DFT results

## thallium copper carbonate (Tl₂Cu(CO₃)₂) (P2₁/c, monoclinic)
r2SCAN+U results
C–O nearest-neighbor distance: 1.27 angstrom
Cu–O nearest-neighbor distance: 1.96 angstrom
Tl–O nearest-neighbor distance: 2.59 angstrom